1. AlN, Au substitutional on Al, charge 0, spin 1, about C1 symmetry, nucleus: Al with 4 N at 1.87 to 1.89 Å, 3.22 Å from the atom with the most spin: DD-PBE0 on HSE06 geometries quadrupole coupling eQVzz/h of ²⁷Al -2.62 MHz, net spin on the atom (in its Voronoi cell) 0.004 electrons